Tricarbonyl(trimethylenemethane)ruthenium adsorbed on a full inhibitor layer of 1,2-ethanedithiol (bound by ethanedithiol → C2H5S2* + ½ H2; 3.4 per nm²) on clean TiN (100) facet (lateral cell area: 1.78 nm²) was studied in r2SCAN+rVV10 (remark: not checked against measurements; its electronic state is in doubt; the reference layer relaxed to a lower form), where its molecular ΔE_ads (negative for binding) equals -0.52 eV.
The reaction Hf(NMe2)4 → HfC8H24N4(H)* (in which the surface's O-H bond parts, with what it took from the surface in brackets; Hf(NMe2)4 = tetrakis(dimethylamido)hafnium) at a full inhibitor layer of phenylphosphonic acid (bound by PhPO3H2 + OH* → PC6H5O3* + H* + H2O; 3.3 per nm²), less one molecule per cell, on a-HfO2 slab with 6.7 surface OH per nm² (lateral cell area: 1.19 nm²) was studied in rev-vdW-DF2//r2SCAN+rVV10 (remark: not checked against measurements; one patch of a glass that a learned potential made), where its reaction energy before product desorption, relative to the separated reactants equals -0.90 eV.
Bis(2,4-dimethylpentadienyl)ruthenium adsorbed on a full inhibitor layer of aniline (bound by aniline → C6H6N* + ½ H2; 5.4 per nm²) on bare Cu(111) (1.48 nm² cell) was studied in optB88-vdW//r2SCAN+rVV10 (remark: not checked against measurements), where its molecular ΔE_ads (negative for binding) equals -0.67 eV.
Within rev-vdW-DF2//r2SCAN+rVV10, the reaction Ru(EtCp)2 → C14H17Ru* + H* (by C-H scission, on the surface's metal atoms; Ru(EtCp)2 = bis(ethylcyclopentadienyl)ruthenium) on O-precovered W(110) (θ = 0.5 ML, threefold hollows, 2×1 structure) (lateral cell area: 1.13 nm²) (remark: not checked against measurements) is found to have a reaction energy before product desorption, relative to the separated reactants of -1.13 eV.
Within transition-state theory on optB88-vdW//r2SCAN+rVV10, the reaction [C5H14NSi]* + TiBr4 → Br* + [C5H14NSi]TiBr3* at a full inhibitor layer of (dimethylamino)trimethylsilane (bound by SiMe3(NMe2) → SiC5H14N* + ½ H2; 1.9 per nm²) on Ru (0001), bare (1.57 nm² slab cell, gas phase at 10 Pa) (remark: not checked against measurements; from a constrained structure, not a true saddle; the adsorbed precursor is ionized, so this holds only at about one per cell; the product can fall back, so it assumes a further step that takes 1 s; the rate leaves out the wait in a deeper state, so may be far too fast; the top may be a constrained point on the way into the layer; with estimated vibrations) is found to have a log10 of the net rate per site in s⁻¹ at 250 °C, ignoring competing reactions of -5.2, a log10 of the net rate per site in s⁻¹ at 400 °C, ignoring competing reactions of -7.0 and a log10 of the net rate per site in s⁻¹ at 550 °C, ignoring competing reactions of -8.1.
The reaction O-H* + Ru(EtCp)2 → O-Ru(EtCp)* + EtCpH (Ru(EtCp)2 = bis(ethylcyclopentadienyl)ruthenium) at a full inhibitor layer of (diethylamino)trimethylsilane (bound by SiMe3(NEt2) + H* → SiC3H9* + C4H11N; 2.8 per nm²), less one molecule per cell, on amorphous SiO2 with 4.1 OH per nm² (1.45 nm² cell, gas at 10 Pa) was studied in transition-state theory on r2SCAN+rVV10 (remark: not checked against measurements; one patch of a glass that a learned potential made; the slab has a lower form; with estimated vibrations), where its log10 k in s⁻¹ for the product desorption step at 250 °C equals 9.6.
The reaction N-H* + Hf(OtBu)4 → N-Hf(OtBu)3* + tBuOH (Hf(OtBu)4 = tetrakis(tert-butoxo)hafnium) on non-crystalline Si3N4 with areal densities of 4.3 F and 4.3 NH per square nanometre (lateral cell area: 1.16 nm²) was studied in rev-vdW-DF2//r2SCAN+rVV10 (remark: not checked against measurements; its edge-sharing tetrahedra may be unusually reactive; one patch of a glass that a learned potential made; the slab has a lower form), where its reaction energy before product desorption, relative to the separated reactants equals -0.96 eV, its overall reaction energy, separated reactants to separated products equals -0.28 eV and its desorption energy of the gaseous by-product equals 0.68 eV.